Calculated properties

Fe3MnNi12 in P4/mmm by PET-OMat-S (machine-learned potential) => bulk modulus 166 GPa
cubic AlIr2Sc in Fm-3m, #225, at the lattice parameters of ScIr2Cd by DFT (PBEsol) => bulk modulus 137 GPa
tetragonal HgLiFrS2 in I-4m2, #119 by DFT (PBEsol) => bulk modulus 29 GPa
TiZnCd2 in P4/mmm, on the lattice of TiZnIn2 by hybrid DFT (HSE06) (remark: doubtful) => bulk modulus 75 GPa
trigonal BiInCsH in P3m1, #156 by rev-vdW-DF2 => bulk modulus 19 GPa
orthorhombic Mo5Ti3 in Cmmm, #65 by EAM (force field) => bulk modulus 193 GPa
tetragonal WTaB in P4/mbm, #127 by hybrid DFT (HSE06) => bulk modulus 303 GPa
AlB2-type TiB2 in P6/mmm by hybrid DFT (HSE06) => bulk modulus 274 GPa; vs experiment: bulk modulus 246 GPa (ceramic, average over several tests, plate impact tests)
tetragonal Mg2CdZr in P4/mmm, #123 by DFT (PBEsol) (remark: doubtful: differences from other cells or methods may come from unequal k-meshes, smearings or other settings) => bulk modulus 68 GPa
monoclinic Mn2V2C3 in C2/m, #12 by PET-OMat-S (machine-learned potential) => bulk modulus 194 GPa
orthorhombic FeIrSr in Imma, #74 by DFT (r2SCAN) => bulk modulus 105 GPa
MgGa2SiN4 in I-42m by SevenNet-0 (machine-learned potential) => bulk modulus 177 GPa
rhombohedral Mo3Ti4 in R-3m, #166 by DFT (r2SCAN) => bulk modulus 168 GPa
monoclinic Yb2CN2Cl2 in C2/m, #12 by DFT (PBEsol) => bulk modulus 64 GPa
monoclinic ordered GaTe0.25S0.75 in Pm, #6, P1 ordered phase, 39% dissimilar pairs by SevenNet-0+D3(BJ) (machine-learned potential) => bulk modulus 27 GPa
monoclinic PtNb in P2/m, #10 by MACE-MPA-0 (machine-learned potential) => bulk modulus 229 GPa
rhombohedral Ga2Al5As4Bi3 in R3m, #160, at the lattice parameters of Ga2Al5P4Bi3 by DFT (PBEsol) => bulk modulus 72 GPa
NaHSe in P21/m by BEEF-vdW => bulk modulus 18 GPa
tetragonal Pd3Co in P4/nmm, #129, at the lattice parameters of CoNi3 by DFT (PBEsol) => bulk modulus 695 GPa
Cd2HgZn2Te5 in R3m, R3m order with 30% unlike pairs by PET-OMat-S (machine-learned potential) => bulk modulus 37 GPa
tetragonal PdFr2H4 in I4/mmm, #139 by DFT (PBEsol) => bulk modulus 13 GPa
monoclinic Zn6Cd3MgS10 in Pm, #6 by PET-MAD-S 1.6+D3(BJ) (machine-learned potential) => bulk modulus 69 GPa
orthorhombic IrSbTe in Pmn2_1, #31, at the lattice parameters of IrAsTe by MACE-MPA-0 (machine-learned potential) => bulk modulus 211 GPa
trigonal CdTlSbBr6 in P312, #149 by DFT (r2SCAN) => bulk modulus 16 GPa